Calculated properties

anatase TiO₂:La,Mo (2 La and 1 Mo at Ti sites, 8-formula-unit cell) (most favorable arrangement found, no external stress) was studied in HSE06 on r²SCAN+rVV10 geometries (remark: the same calculation in r2SCAN+rVV10 missed its lab check; the rutile cell is partly reconstructed; the anatase cell is probably only metastable; the anatase cell is partly reconstructed; these methods wrongly put other TiO2 phases below rutile), where its energy difference ΔE relative to the rutile structure equals -155.1 meV per formula unit.

A Hf atom (in ClHf; bonded to Cl, and to 3 O of the surface) of the adsorbed product of the step O-H* + (O)2HfCl2* → (O)3HfCl* + HCl (earlier: HfCl4 binds at O-H and loses Cl as HCl, then the grafted group loses Cl as HCl to another O-H) on α-Al₂O₃ (0001) (hydroxylated, bridging OH: 15.3 nm⁻²) (areal coverage of 0.73 per square nanometer) was studied in r²SCAN+rVV10 (remark: the product may have lower forms), where its length of the Hf–Cl bond equals 2.39 Å, its minimum adsorbate–substrate bond length d(Hf–O) equals 1.90 Å, its distance from Hf to the farthest surface O atom bonded to it equals 1.92 Å and its perpendicular height above the outermost heavy atom of the adsorbate-free substrate equals 0.9 Å.

Within rev-vdW-DF2, Ni(cyclo[CCHCHCHCH])(CH2CHCH2) adsorbed on Si-terminated NiSi2(111) is found to have a net adsorbate charge (Bader partitioning of the electron density) of -1.98 e, a ΔΦ_ads at an area of 1.15 nm² per adsorbate of -0.65 eV and a highest-frequency harmonic mode of the adsorbate of 3142 cm^-1.

gaseous AlF3(OMe2) (name: (dimethyl ether)trifluoroaluminium) was studied in ωB97M-V//ωB97X-D3(BJ) (remark: not checked against measurements), where its vertical ionization potential equals 12.42 eV and its IE_ad (cation made up of loosely associated fragments) equals 10.94 eV.